Simulation summary

- gas-phase reaction BH2N(C(CH3)(NCH3))(CH3) → BHN(C(CH3)(NCH3))(CH3) + H: CCSD(T)//PBE0-D3(BJ) (remark: not checked against measurements) ΔH_298K of reaction 358.5 kJ/mol